DFT results

| Compound | Space group | System | Theory | Result |
|---|---|---|---|---|
| CoGa2 | I4/mmm, #139 | (100) surface, 7.9-Å-thick slab | WC | density of states within about 0.2 eV of the Fermi level 0.684 states/eV per atom |
| Hf5NbRh4 | P4/mmm, #123 | (110) surface, 7.0-Å-thick slab | HSE06 | calculated band gap 0.00 eV |